DFT results

MACE-MPA-0 (machine-learned potential) gives InGaTe2 in I222 an enthalpy of formation of -0.29 eV atom⁻¹. GGA-PBE predicts that nickel monoaluminide (NiAl) in R-3m has a N(E) within ~0.4 eV of EF of 0.431 states/eV per atom. GGA-PBE predicts that the (010) surface of Ga3AsSb2 in Imm2 (6.4 Å film) has a valence band maximum below the vacuum level of 4.82 eV. rev-vdW-DF2 gives W2MoReSe8 in Pmm2 a N(E) within ~0.4 eV of EF of 0.227 states/eV per atom. GGA-PBE gives a Cu4OSe(110) slab in P-43m (13.2 Å thick) a computed direct band gap of 0.452 eV. PBE+D3(BJ) predicts that a 2D sheet of Sb4Se3Te3 in Pm (number of layers: 1) (remark: doubtful) has a valence band maximum below the vacuum level of 5.43 eV. RPBE predicts that a neutral tantalum monovacancy (V_{Ta}) (6-fold site) in LaAlTa2O8 in C2 (cell size N_atoms = 36) has a total spin magnetic moment of the cell of 1 μB and a maximum local spin moment of 0.143 μB. GGA-PBE predicts that a neutral tellurium monovacancy (V_{Te}) in BaPbAl4Te8 in P422 (relative to the pure elements, supercell of 28 atoms) has an E_form of 2.27 eV.